Calculated properties

We ran MACE-MPA-0 (machine-learned potential) on Nb3TiC4 [Cmmm] (remark: without LO-TO splitting) and found that its top zone-centre optical mode is 709 cm^-1. We ran optB88-vdW on SrBaGeTe5 [P1] (remark: doubtful: it includes the strain energy of another functional's geometry) and found that its formation energy referenced to the Cm phases of Ba2GeTe5 and Sr2GeTe5 is 3.781 meV atom⁻¹. We ran PBEsol+DMFT on Ti3Sc [P6_3/mmc] and found that its largest paramagnetic-state d-shell local moment at long times is 0.159 Bohr magnetons, its max. instantaneous d moment is 1.690 Bohr magnetons and its quasiparticle mass renormalization is 1.203. We ran r2SCAN+D3(BJ)-ATM on Sn2TiSrBa2O9 [P-3m1] (remark: doubtful: the cell and its end members may not have kept one structure) and found that its formation energy referenced to the P-3m1 phases of Ba3TiSn2O9 and Sr3TiSn2O9 is 3.405 meV atom⁻¹. We ran DFT (PBEsol) on Zr2N2O [C2/m] and found that its lowest zone-centre optic mode frequency (negative when imaginary) is 131.3 cm^-1. When LuCoIrGe2 [I-4m2] is calculated with vdW-DF2 (remark: without LO-TO splitting), the top zone-centre optical mode is 278 cm^-1. When CdMgO2 [R3m] (under 4 GPa pressure) is calculated with DFT (PBEsol), the theoretical bandgap energy is 0.71 eV. We ran DFT (r2SCAN) on HgKRbTe [I-4m2] and found that its average high-frequency dielectric constant is 5.692, its directionally averaged long-wavelength refractive index is 2.386 and its birefringence (ne − no) is 0.000.